- WMoS4 (Cm, #8): r²SCAN+D3(BJ) unit cell dimension a 15.35 angstrom, unit-cell parameter b 3.171 angstrom, lattice constant c 10.99 angstrom, density 6.313 g cm⁻³, average nearest-neighbor distance 2.400 angstrom, conventional-cell β 126.6 °
- MgZnSi2O6 (Cm, #8): PBEsol CBM effective mass 0.38 m_0